Task: estimate the r2SCAN+D3(BJ) result for LiAgIn2Se4 [I-4].
Answer: directionally averaged hole effective mass (harmonic mean) 0.485 m₀

Task: estimate the SevenNet-0 (machine-learned potential) result for Cd3HgS4 [R3m] ((11-20) in-plane biaxial strain of +2%).
Answer: E_strained − E_unstrained 4.374 meV per atom and average in-plane stress (σxx + σyy)/2 (tensile > 0) 1.407 GPa